DFT results

RPBE//rev-vdW-DF2 gives CH₃NC(CH₃)NCH₂ on Ru(0001) (remark: the same calculation in rev-vdW-DF2 missed its lab check) an E_ad (negative = bound) of -1.74 eV and a ΔE_f (vs. CH₄(g), NH₃(g), H₂(g)) of 5.04 eV.
PBEsol predicts that a single Ru adatom on the Mo_0.75Ga_0.25 top layer of Mo(110) (remark: the same calculation in r2SCAN+rVV10 missed its lab check on metal adatoms; the added element's arrangement is assumed) has an adatom binding energy relative to the free atom (negative = bound) of -6.739 eV.
optB86b-vdW predicts that a 3-layer stack of MoSi2N4 in AbBcBbA BcCaCcB CbBaBbC stacking (sites lettered from the bottom, anions in capitals) (remark: not checked against measurements) has a lattice constant (fixed at the monolayer value) of 2.903 Å, an interlayer adhesion energy per interface of 28.12 meV/Å^2, an out-of-plane potential difference (top minus bottom, in vacuum) of 137.5 mV and an OOP 2D polarization (positive when pointing up) of 1.217 pC/m.
ωB97M-V//ωB97X-D3(BJ) gives SiF(NH₃) → SiF + NH₃ (gas phase) (remark: not checked against measurements) a ΔE_diss(0 K) of 0.74 eV.
RPBE predicts that a regular Si-Si bond near the Si(001)/SiO₂ interface (nitrided SiO₂) (1.2 Å into the Si from interface 1, total charge 0, reaction: Si-Si + HF → Si-F + H-Si) (remark: one path at one site in one model; not checked against measurements) has an E_IS relative to neutral site + HF(g) of 0.06 eV, a transition-state energy, E_TS, with the bare neutral site and HF in the gas phase as the energy zero of 1.55 eV and a FS energy referenced to the separated reactants, neutral site and gas-phase HF of 0.02 eV.
r2SCAN gives substitutional Ge on the Si site in beta-Si₃N₄ (net spin 0 μB at charge 0 and 1 μB at charge -1) (remark: one charge is never the lowest (negative U); from an extrapolated curve; such barriers missed their lab check, and real ones can be far lower) an E_b,n (classical, CC diagram, q = 0 before capture) of 0.30 eV, a Marcus electron-capture barrier, q = 0 of 0.32 eV and a Marcus-theory energy barrier to hole capture, initial charge -1 of 2.24 eV.
r2SCAN+rVV10//rev-vdW-DF2 gives surface-bound SiClN(CH₃)₂ on (10-11)-oriented hexagonal MoSi₂ with silicon termination (remark: the same calculation in rev-vdW-DF2 missed its lab check) an E_f vs. CH₄(g), NH₃(g), SiH₄(g), HCl(g) and H₂(g) of -0.78 eV.
r2SCAN+rVV10 gives substitutional Zr on the W site in freestanding 2H-WSe₂ monolayer (remark: not checked against measurements) a defect formation energy in the neutral charge state, with chemical potentials set by hcp Zr and bcc W of -1.19 eV.
transition-state theory on RPBE predicts that a lone Pt ad-atom on Co(0001) (remark: the same calculation in r2SCAN+rVV10 missed its lab check on barriers; only a scale, as the barrier is under 3 kT) has a Γ_hop per path in the easiest direction at 400 °C of 1.3e+11 s⁻¹.
r2SCAN+rVV10 predicts that the reaction [C2H3O2]* + Mo(NtBu)2(NMe2)2 → NMe2* + [C2H3O2]Mo(NtBu)2(NMe2)* (Mo(NtBu)2(NMe2)2 = bis(tert-butylimido)bis(dimethylamido)molybdenum) at a full inhibitor layer of acetic acid (bound by AcOH → C2H3O2* + ½ H2; 7.4 per nm²) on bare W(110) surface (1.48 nm² cell) (remark: not checked against measurements; from a constrained structure, not a true saddle) has a transition-state level, with the zero of energy at the separated reactants of 6.60 eV and an E_a from the adsorbed state of 7.29 eV.
DD-r2SCAN predicts that substitutional P on the Si site in hafnon (HfSiO₄) (net spin 0 μB at charge +1 and 1 μB at charge 0) (remark: one charge is never the lowest (negative U)) has a ΔQ in the one-dimensional configuration coordinate diagram (+1/0) of 3.55 amu^½ Å and a largest shift in atomic position between the relaxed +1 and 0 charge states of 0.38 Å.
r2SCAN+rVV10 gives Ba-doped Sr₂TiO₄ (Ruddlesden-Popper phase, 1 Sr replaced per 4 formula units) (stress-free, space group P4mm) (remark: not checked against measurements) a normalised weight w_O at the valence band edge of 0.95 and a CBM Ti fraction of 0.95.
harmonic transition-state theory on optB88-vdW//rev-vdW-DF2 predicts that the reaction AlH3I* + Cu* → AlH2I* + CuH* on Cu(111) (remark: the same calculation in rev-vdW-DF2 missed its lab check on barriers) has a log₁₀(k_−1/s⁻¹), reverse step, per site with θ = 1 for each reacting adsorbate, T = 300 °C of 11.8.
r2SCAN gives a Zn atom (bonded to 5 O; 3.91 Å from the defect) at an O vacancy holding one H (charge -1; as H on metal; the missing O was bonded to 1 In and 3 Zn; nearest metals In at 1.4 Å, Zn at 1.8 Å, Zn at 2.1 Å, Zn at 2.7 Å and Zn at 3.3 Å) in amorphous In-Zn mixed oxide with a molar In-to-Zn ratio of 1:3 (remark: not checked against measurements; a learned potential made the glass; it may ionize in a larger cell; metals trap two of the electrons, and in HSE06 such forms are almost never as stable as charge +1; without the cell's charged background, about 0.2 eV higher per unit of positive charge; with the core hole its sign may differ) an initial-state zinc 1s core-electron binding energy minus its mean value in the film without defects of -0.38 eV and a Zn 1s binding energy shift in the initial-state approximation, relative to the same atom without the defect of -0.11 eV.
r2SCAN+rVV10 gives the Rh_2 cluster on the clean wurtzite ZnO(10-10) surface (lowest flat-lying form) a minimum Rh-Rh interatomic distance in the cluster of 2.31 Å, a nearest-neighbour distance to surface O of 2.10 Å, a q_B(cluster) of 0.28 e, a cluster net spin magnetic moment from Hirshfeld analysis of 3.6 μB and an adhesion energy of the cluster to the support, without cluster relaxation energy (positive = attractive) of 3.92 eV.
r2SCAN gives RuAl in Pm-3m (in shear on (112) along [-1-11], other stresses relaxed) a d(Ru–Ru) (most elongated Ru–Ru bond, shear strain γ = 17.5%) of 3.288 Å and a d(Ru–Ru) (most elongated Ru–Ru bond, shear strain γ = 21%) of 3.353 Å.
LDA gives perovskite CaTiO3 (stress-free, space group Pnma, pseudocubic axes a ≤ b ≤ c) (remark: this method missed its lab check) a unit cell parameter a of 3.757 Å, a unit-cell edge length b of 3.772 Å, a lattice parameter c of 3.772 Å and a cell volume per formula unit of 53.45 Å³.
r2SCAN predicts that a Zn atom (bonded to 3 O; to 4 O without the defect; 2.62 Å from the defect) at an O vacancy (charge 0; the missing O was bonded to 2 In and 2 Zn; nearest metals In at 1.7 Å, In at 2.2 Å, Zn at 2.2 Å, Zn at 2.6 Å and In at 3.4 Å) in amorphous phase of In-Ga-Zn-O with 4:2:3 cation stoichiometry (remark: not checked against measurements; a learned potential made the glass; with the core hole its sign may differ) has an initial-state zinc 1s core-electron binding energy minus its mean value in the film without defects of 0.74 eV and a Zn 1s binding energy shift in the initial-state approximation, relative to the same atom without the defect of 0.43 eV.
CCSD(T)//ωB97X-D3(BJ) predicts that the gas-phase dissociative ionization e⁻ + HNEtMe → CH2NHMe⁺ + CH3 + 2 e⁻ (parent molecule: ethylmethylamine) has a 0 K thermochemical limit for the reaction of 9.23 eV.
HSE06 ΔSCF on r2SCAN+rVV10 geometries predicts that a surface Ga atom (bonded to 3 O, and to N of the adsorbate; 1.8 Å below the adsorbate-free surface's top heavy atom; one of 2 alike) beside the adsorbed product of the step Ta(NMe2)5 → Ta(NMe2)4* + NMe2* on bare a-InGaZnO₄ (coverage 0.86 per nm²) (remark: its lab check passed, but had no case like this; one small patch, and a learned potential made the glass; its calibration, in a metal, may not carry over; the product may have lower forms) has a Ga 2p3/2 BE (vs. E_vac of the adsorbate-free surface, one-point calibration to experiment) of 1122.95 eV.
r2SCAN+rVV10 gives the band of the O-H stretch of OH bonded to Ge (one mode per cell) at the reacting site after the step O-H* + Hf(NEtMe)4 → O-Hf(NEtMe)3* + HNEtMe on germanium (100)-(2×1) surface with one OH group and one hydrogen atom per dimer and the groups lined up on one side of the row (1.3 nm² cell) (remark: the product may have lower forms) a harmonic normal-mode frequency of 3736 cm-1, an anharmonic frequency (Morse estimate) of 3546 cm-1 and a harmonic wavenumber ν̃ of the deuterated analogue (D instead of H) of 2720 cm-1.
transition-state theory on HSE06-D3(BJ)//r2SCAN+rVV10 gives the reaction O-H* + MoO2Cl2 → O-MoO2Cl* + HCl at a full inhibitor layer of 3-hexyne (bound by hexyne + H* → C6H11*; 2.5 per nm²) on a-HfO₂ slab with 6.7 surface OH per nm² (1.19 nm² cell, gas at 10 Pa) (remark: not checked against measurements; an unconfirmed saddle; one patch of a glass that a learned potential made; with estimated vibrations) a log10 of the site-normalized net reaction rate in s⁻¹ at 250 °C, with competing channels neglected of -2.9, a log10 of the site-normalized net reaction rate in s⁻¹ at 400 °C, with competing channels neglected of -2.4 and a log10 of the site-normalized net reaction rate in s⁻¹ at 550 °C, with competing channels neglected of -2.1.
PBEsol gives In-doped wurtzite AlN with In on 33.3% of cation sites ((0001) film at -3% biaxial strain, one quasi-random Al32In16N48 cell, single domain) (remark: not checked against measurements) a piezoelectric coefficient e33 of 0.86 C m⁻², a piezoelectric coefficient e31 of -0.79 C m⁻², a piezoelectric coefficient e15 of -0.59 C m⁻² and an e31,eff of a substrate-clamped thin film of -1.03 C m⁻².
ωB97M-V//ωB97X-D3(BJ) gives the gas-phase dissociation GaCl3(C2H4)⁻ → GaCl2(C2H4)⁻ (as loosely held pieces) + Cl (remark: not checked against measurements) a reaction energy for dissociation at 0 K of 3.32 eV.
ωB97M-V/SMD//B3LYP-D4 with no outer waters and a literature proton hydration energy gives the aqueous equilibrium [Cu(C2H7NO)(H2O)4]²⁺ ⇌ [Cu(C2H7NO)(OH)(H2O)2]⁺ + H2O + H⁺ (ligand, in any protonation state: ethanolamine) (remark: this method missed its lab check; the method's mean absolute error on like measurements is 4.1 log units) a dissociation constant (pKa, 25 °C) of 5.2 and a standard Gibbs free energy of reaction at 25 °C of 29.5 kJ mol⁻¹.
transition-state theory on rev-vdW-DF2//r2SCAN+rVV10 gives the etch step (*Si)3SiCl + MeOH(g) → (*Si)3Si(OCH3) + HCl(g) (MeOH replacing Cl) on Si(111), with one Cl on each top Si atom (1.15 nm² cell) (remark: r2SCAN+rVV10 missed its lab check on barriers) a log₁₀[r(1 Torr, 25 °C)/s⁻¹] for reaction from the gas phase (r per free site) of -23.5, a log₁₀[r(1 Torr, 250 °C)/s⁻¹] for reaction from the gas phase (r per free site) of -13.2, a log₁₀[r(1 Torr, 600 °C)/s⁻¹] for reaction from the gas phase (r per free site) of -7.5, a log10 of the elementary-step rate constant in s⁻¹ from the adsorbed state at T = 25 °C of -15.7 and a log10 of the elementary-step rate constant in s⁻¹ from the adsorbed state at T = 250 °C of -4.4.
HSE06 on r2SCAN geometries predicts that an O atom (bonded to 2 In, 1 Ga and 1 Zn; 2.98 Å from the defect) at interstitial H (charge -1; as H on metal; nearest metals Zn at 1.6 Å, In at 1.8 Å, In at 3.0 Å, Ga at 3.2 Å and In at 3.2 Å) in amorphous phase of In-Ga-Zn-O with 4:1:1 cation stoichiometry (remark: such values missed their lab check; a learned potential made the glass; usually not the lowest form at this charge) has a NQCC C_Q for ¹⁷O of -2.16 MHz.
ωB97M-V//r2SCAN+rVV10 with a CCSD(T) cluster correction predicts that the reaction H2(g) + Cl* → H* + HCl(g) (exchange with a surface group; the two bonds swap partners) at a surface Sn atom next to Ge on (2×1) phase of Cl-covered Ge(001) (2.56 nm² cell) (remark: not checked against measurements) has an activation barrier from the adsorbed state of 1.98 eV, a ΔE‡ measured from the infinitely separated reactants of 1.93 eV, a reverse reaction barrier relative to the adsorbed product state of 1.50 eV and an E_a,overall incl. desorption (largest energy increase from any state to a later one) of 1.98 eV.
optB88-vdW//rev-vdW-DF2 gives Si₂Cl₆/NiSi(010) (Ni/Si-terminated, axis convention b < a < c) (remark: the same calculation in rev-vdW-DF2 missed its lab check on binding energies) a G_ads (harmonic), 10 Pa, 200 °C of 0.60 eV, a G_ads (harmonic), 10 Pa, 300 °C of 0.86 eV and a G_ads (harmonic), 10 Pa, 400 °C of 1.12 eV.
scalar-relativistic ωB97M-V gives an isolated pair of neutral Ag and Te atoms (lowest electronic state found, spin-unrestricted) (remark: unlike r2SCAN's) a number of excess majority-spin electrons at a distance of 0.35 Å of 1.
r2SCAN gives an O atom (neighbours Ga at 1.85 Å (which has 3 O), Zn at 2.03 Å (5 O), In at 2.26 Å (6 O), In at 2.33 Å (5 O); 2.81 Å from the defect) at an O vacancy holding one H (charge +1; as H on metal; the missing O was bonded to 2 In, 1 Ga and 1 Zn; nearest metals Ga at 1.9 Å, In at 2.4 Å, In at 2.5 Å, Zn at 2.6 Å and In at 3.4 Å) in amorphous In-Ga-Zn oxide (In:Ga:Zn = 3:1:1) (remark: not checked against measurements; a learned potential made the glass; without the cell's charged background, about 0.2 eV higher per unit of positive charge; with the core hole its sign may differ) an initial-state oxygen 1s core-electron binding energy minus its mean value in the film without defects of 0.06 eV and an O 1s binding energy shift in the initial-state approximation, relative to the same atom without the defect of 0.47 eV.
r2SCAN+rVV10 gives the etch step CH3F(g) → CH3 (on 1 O) + F (on 1 Sn) (CH3F breaking its C-F bond) on bare rutile SnO2(110) (1.29 nm² cell) (remark: sensitive to the slab's thickness) a slab HOMO energy vs. vacuum before the reaction step of -7.83 eV, a slab conduction band minimum (CBM) including surface states, relative to vacuum, before reaction of -6.43 eV and a difference in outward supercell dipole between the transition state and the starting surface (TS minus surface) of 0.66 e Å.